Calculated properties

HISS gives substitutional S on the O site (S<sub>O</sub>) in baddeleyite-type HfO<sub>2</sub> (O site surrounded by 3 Hf atoms averaging 2.08 Å away, m<sub>tot</sub>(q = +3) = 1 μB, m<sub>tot</sub>(q = +2) = 0 μB) (remark: it has rearranged away from the named sites; one charge is never the lowest (negative U); the host also self-traps holes; such values missed their lab check) a vertical optical ionization energy, hole to the valence band, initial charge state +3 of 3.03 eV.
DD-r²SCAN gives Ta on Si's site in β-Si3N4 (space group P63/m) (net spin 1 μB at charge -2 and 0 μB at charge -3) (remark: such values missed their lab check) a vertical excitation energy from the defect level to the CBM, initial charge state -3 of 2.60 eV and a vertical emission energy for radiative capture of a hole by the defect in charge state -3 of 4.35 eV.